Computed values

With rev-vdW-DF2, we obtain for NbBr2(ads) on NbSi2(10-12) with Si termination (remark: the surface itself rearranges) a shortest Nb-Si distance (adsorbate Nb, surface Si) of 2.50 Å, a d_min(Nb_ads-Nb_surf) of 2.81 Å, a shortest Br-Nb distance (adsorbate Br, surface Nb) of 2.77 Å and a longest intra-adsorbate Nb-Br bond length of 2.68 Å.